First-principles data

Compound, Space group, Case, Theory, Computed band-gap energy [eV]
SrLaAsS, R3m, "(11-20) surface, 4.3 Å film", DFT-HSE06, 2.2